Calculated properties

Within Stillinger-Weber (force field), Cd3Zn3S2Se4 (space group P3m1) is found to have a V/N of 24.2 Å³/atom.
AlGaS$_{2}$Te (space group No. 25) ([100], [001] shear strain component = +1.5%) was studied in HSE06 hybrid DFT, where its theoretical smallest direct gap equals 3.317 eV, its harmonic average of the effective mass of holes over crystal directions equals 2.031 m_0, its elastic strain energy equals 0.410 meV per atom and its σ$_{shear}$ equals 0.340 GPa.